| compound | space group | method | ΔHf [eV atom⁻¹] |
|---|---|---|---|
| Mn6InGaC2 | P4/mmm | MACE-MPA-0 (machine-learned potential) | -0.13 |
| Cd2SeTe | R3m | DFT (PBE) | -0.52 |